bare NiSi(010), in the setting Pnma, whose b is the shortest axis, surface Ni atom (bonded to 5 Si, and to Zn of the adsorbate; 0.1 Å below the adsorbate-free surface's top heavy atom) beside intact adsorbed ZnEt2, coverage 0.44 per nm²; RPBE ΔSCF on r2SCAN+rVV10 geometries (remark: its lab check passed, but had no case like this; the thin slab distorts; the surface is metastable, as it has a lower form; its calibration, in a metal, may not carry over; at best metastable, as a reacted form is lower); Ni 2p3/2 BE (vs. E$_F$, one-point calibration to experiment) 852.97 eV